Computed values

Crystal, Space group, System, Method, Remark, Result
theta-Al2O3, -, "N-vacancy pair (NO–VAl), charge -1, spin 1/2, on the Al site with 4 O at a mean 1.77 Å and the O site with 3 Al at a mean 1.79 Å, about C1 symmetry, nucleus: Al with 5 O at 1.82 to 1.97 Å and 1 N at 2.02 Å, part of the defect, 2.02 Å from the atom with the most spin", hybrid DFT (HSE06), this charge is never the stable one; the isotropic part lacks core polarization, isotropic component of the aluminum-27 hyperfine interaction -12.1 MHz; ²⁷Al anisotropic hyperfine constant b (A∥ = a + 2b) 1.35 MHz
W substituting for Si at the coincidence interface of Si-terminated CoSi2(111) with Ta-terminated WC-type TaN(0001), -, "one solute atom per 0.86 nm², matched at 7:12 surface cells, rotated by 10.9°, TaN strained by -2.2% and -2.2%", DFT-PBEsol, "the same calculation in r2SCAN missed its lab check; an idealized interface, with no sites tried inside the TaN; may depend strongly on the coverage; the conductor would break within itself first", "Rice-Wang ΔW_sep per solute, solute retained on the cleaved CoSi2 surface (< 0 embrittling) 0.02 eV"
amorphous indium gallium oxide with an atomic In:Ga ratio of 1:5, -, "In atom (neighbours O at 2.09, 2.14, 2.20, 2.26, 2.31 and 2.33 Å; H at 2.17 Å; nearest metal Ga at 2.92 Å; 2.17 Å from the defect) at an O vacancy with one H 3.3 Å away (charge 0; as H on metal; the missing O was bonded to 3 Ga; the metals nearest to the vacant site are Ga at 1.4 Å, Ga at 1.8 Å, Ga at 2.2 Å, Ga at 3.2 Å and Ga at 3.6 Å)", LAK on r2SCAN geometries, a learned potential made the glass; this form is never the stable one in HSE06, atomic s spin population ρs in the PAW sphere 0.003 electrons; p spin population ρp inside the atom's PAW sphere 0.002 electrons; d-projected spin population within the atomic PAW sphere 0.001 electrons
"CH3CH(CH3)OH* on F-precovered Ru(0001), 11.8 F nm⁻²", -, in-plane cell area 1.02 nm², rev-vdW-DF2, -, minimum bond length from adsorbed-species oxygen to surface ruthenium 2.09 angstrom; d(C–C) in the adsorbate 1.51 angstrom; C–O bond length in the adsorbate 1.51 angstrom
gaseous AlMe2(NEt2), -, name: (diethylamido)dimethylaluminium, G0W0@ωB97X-D3(BJ)//ωB97X-D3(BJ), not checked against measurements, "negative of the energy of occupied level 2 relative to vacuum, counted from the highest, degenerate levels grouped 10.1 eV; negative of the energy of occupied level 3 relative to vacuum, counted from the highest, degenerate levels grouped 10.8 eV; negative of the energy of occupied level 4 relative to vacuum, counted from the highest, degenerate levels grouped 12.1 eV; negative of the energy of occupied level 5 relative to vacuum, counted from the highest, degenerate levels grouped 12.2 eV; negative of the energy of occupied level 6 relative to vacuum, counted from the highest, degenerate levels grouped 12.9 eV; negative of the energy of occupied level 7 relative to vacuum, counted from the highest, degenerate levels grouped 13.5 eV"
alpha-cristobalite SiO2 (101) surface carrying 4.9 × 10¹⁴ single silanols/cm², -, "band of the O-H stretch of OH bonded to Si (one mode per cell) at the reacting site before the step O-SiMe3* + ZrCp(NMe2)3 → O-Zr(C5H5)(NMe2)2* + SiMe3(NMe2) (earlier: SiMe3(NMe2) binds at O-H and loses NMe2 as HNMe2), in-plane cell area of 1.6 nm²", rev-vdW-DF2, such values missed their lab check in r2SCAN+rVV10, harmonic frequency ω 3653 cm-1
zinc-blende SZn, -, "Pd at an interstitial site (Pd_i), most stable configuration on the diffusion path", hybrid DFT (HSE06), not checked against measurements, "triply degenerate eigenvalue of the elastic dipole tensor (q = 0, > 0 for dilatation of the crystal) 4.9 eV"
tetragonal O2Ti, No. 141, "anatase, tension in the [100] direction, remaining stresses allowed to relax", DFT (r2SCAN), this method missed its lab check; in r2SCAN an instability sets in before the peak, ideal tensile strength (first maximum of the true stress) 25.4 GPa; ideal strength to Young's modulus ratio 0.104